First-principles data

When the (0001) surface of Sc6MoO12 (R-3) is calculated with r2SCAN, the valence band maximum below the vacuum level is 6.98 eV.

We ran r²SCAN+rVV10 on a (001) slab of BiCuS2 (Pnma) and found that its valence band maximum below the vacuum level is 5.44 eV.

We ran r²SCAN+rVV10 on a (010) slab of Al4BiSb3 (Pmn21) and found that its valence band maximum below the vacuum level is 4.83 eV.

We ran r2SCAN on a (11-1) slab of Ba3GaN3 (C2/m) and found that its valence band maximum below the vacuum level is 1.55 eV.